DFT results

crystal & system & theory & remark & ΔrH(298 K) [eV] \\
\hline
reaction Mo(acac)3(g) + 9 H2O2(g) → Mo(s) + 9 CO2(g) + 6 CO(g) + 39/2 H2(g) & acac: acetylacetonate & ωB97M(2) with measured sublimation enthalpies & the same calculation in ωB97M-V missed its lab check & -18.48 \\
reaction Rh(CH2CHCH2)3(g) + 51/4 O2(g) → Rh(s) + 9 CO2(g) + 15/2 H2O(g) & - & ωB97M-V with measured sublimation enthalpies & this method missed its lab check & -57.28 \\
reaction Ru(CH2CHCHCH2)(PhEt)(g) + 4 CH3OH(g) → Ru(s) + 3 CH3CH2CHCH2(g) + 4 HCHO(g) & PhEt: ethylbenzene & CCSD(T) with measured sublimation enthalpies & - & 1.75 \\